{"formula": "NbBr2F2", "sg": "Immm", "xc": "r2SCAN+rVV10", "c-axis hole effective mass [m_0]": 2.7, "mh* (∥ a) [m_0]": 4.2}
{"formula": "Y2NiRh", "sg": "Amm2", "xc": "r2SCAN", "Y 4d orbital occupancy per atom": 2.0, "occupied Y 4d band centre relative to EF [eV]": -2.19, "Ni 3d orbital occupancy per atom": 8.9, "occupied Ni 3d band centre relative to EF [eV]": -1.73, "Rh 4d orbital occupancy per atom": 8.5, "occupied Rh 4d band centre relative to EF [eV]": -2.52}